DFT results

hybrid DFT (HSE06) predicts that the (Sn_Hf–Cuᵢ) defect complex in monoclinic HfO₂ (P2₁/c) (charge 0, spin 1/2, about C1 symmetry, nucleus: O with 3 Hf at 2.12 to 2.26 Å and 1 Sn at 2.21 Å, 2.21 Å from the atom with the most spin) (remark: this charge is never the stable one) has an isotropic ¹⁷O hyperfine coupling a of -59.0 MHz, an axial ¹⁷O hyperfine coupling b (A∥ = a + 2b) of -7.11 MHz, a quadrupole coupling eQVzz/h of ¹⁷O of -1.93 MHz, a field-gradient asymmetry η of 0.19, a net spin on the atom (in its Voronoi cell) of 0.055 electrons and a net s spin on the atom (in its PAW sphere) of 0.006 electrons.